Compound  Symmetry  Case  Method  Remark  Result  measured
BAs  P-6m2, hexagonal  2D sheet, N = 2 layers  HSE06@PBE  -  ionization energy 5.18 eV  -
NbSiC2  R3m, rhombohedral  (11-20) facet, film thickness 9.6 Å  GGA-PBEsol  -  work function 4.00 eV  -
InAlCTe  R3m, rhombohedral  -  GGA-PBEsol  -  bulk modulus 61 GPa  -
MgPtO2  R-3m, rhombohedral  (11-20) facet, film thickness 8.9 Å  MACE-MPA-0 (machine-learned potential)  -  surface energy 0.84 J/m2  -
NiCuAl5  R3m, rhombohedral  neutral Ni-on-Cu antisite defect, 28-atom cell, chemical potentials of the pure elements  GGA-PBEsol  -  defect formation energy -0.58 eV  -
SnBeS2  Cm, monoclinic  2D sheet, N = 4 layers  PBE+D3  doubtful  ionization energy 5.94 eV  -
TiO2(B)  -  (110) facet, film thickness 7.2 Å  GGA-PBE  -  calculated band gap 2.84 eV  TiO2 (TiO2 (B), C2/m): band gap = 3.0 eV (n-type)
Ta2NbN3  P-6, hexagonal  neutral Nb vacancy defect, supercell size: 36 atoms  GGA-PBE  -  density of states within about 0.4 eV of the Fermi level 0.204 states/eV per atom  -